DFT results

When a neutral Ca vacancy in CaLaCuSe2Te (Cmcm) (36-atom cell) is calculated with HSE06, the calculated largest eigenvalue gap in the neighborhood of the Fermi level is 1.624 eV and the calculated HOMO-LUMO gap is 0.000 eV.

When Ba2ZnO3 (C2/c) is calculated with AM05, the calculated largest eigenvalue gap in the neighborhood of the Fermi level is 2.912 eV and the calculated HOMO-LUMO gap is 2.912 eV.